Calculated properties

TaNb$_2$Cu$_6$In$_3$ intermetallic [Cmmm] | r²SCAN | mean atomic volume: 15.6 A^3/atom
Cd$_2$Zn$_3$S$_3$Se$_2$ [R3m] | LDA | hole effective mass m$_h$* harmonically averaged over directions: 0.240 m₀
VNiSi (vanadium nickel silicide) [P6$_3$/mmc] | PBEsol | Debye temperature (elastic): 564.5 K
CaTiPt$_2$Al intermetallic [I$\bar{4}$m2] | HISS (remark: without LO-TO splitting) | top zone-centre optical mode: 338 1/cm
C15 Laves phase BaPd$_2$ | OFR2 | mean density of states in a window of roughly ±0.2 eV centred on E$_F$: 0.262 states/eV per atom
ScNaSSe [R3m] | r2SCANh | computed E$_{gap}$: 2.61 eV
Cr$_3$WSi$_8$ (chromium tungsten silicide) [C222] | HSE06 | bulk modulus B: 229 GPa
LaZn$_2$Ge$_2$ (lanthanum zinc germanide) [P$\bar{3}$m1] | HSE06 (remark: without LO-TO splitting) | top zone-centre optical mode: 198 1/cm
LuY$_4$ intermetallic [I4/m], fixed LaY$_4$ cell | r²SCAN | average nearest-neighbour interatomic distance: 3.620 Å | average Lu-site bond length (12 nearest neighbors): 3.636 Å
Cs$_2$Rb$_2$K$_3$NaS$_4$ [Fmm2] | r²SCAN | unit-cell edge length a: 10.06 Å | lattice parameter b: 10.07 Å | cell parameter along the c axis: 15.98 Å | crystal density: 2.892 g/cm³ | average nearest-neighbour interatomic distance: 3.127 Å
Cr$_2$GaB (chromium gallium boride) [P6$_3$/mmc] | PET-OMat-S (machine-learned potential) | C44: 139.9 GPa | Hill-averaged Poisson ratio: 0.224 | longitudinal acoustic velocity (polycrystalline average): 6.683 km s⁻¹ | isotropic aggregate V$_S$: 3.984 km s⁻¹ | Debye temperature (elastic): 580.6 K
CoNi$_2$Cu intermetallic [P4/mmm], fixed CoPt$_2$Cu cell | PBEsol+SOC | mean density of states in a window of roughly ±0.2 eV centred on E$_F$: 1.106 states/eV per atom | largest local spin magnetic moment μ$_{spin}$: 1.899 μ_B | largest single-atom μ$_{orb}$ (magnitude): 0.109 μ_B